At the ωB97X-D3(BJ) level, the pre-reactive complex for gas-phase ligand exchange between TiH3F and BH3 to form TiH4 and BH2F (total electron spin 0) shows a r(B–F) for the bond made in the reaction of 3.42 Å and a Mayer bond order (MBO) of the B–F bond created during the reaction of 0.00.

At the ωB97X-D3(BJ) level, the saddle point for the gas-phase ZrF4 + BCl3 → ZrClF3 + BCl2F ligand-exchange reaction (singlet channel, step 1 out of 2) shows a r(B–F) for the bond made in the reaction of 2.08 Å and a Mayer bond order (MBO) of the B–F bond created during the reaction of 0.22.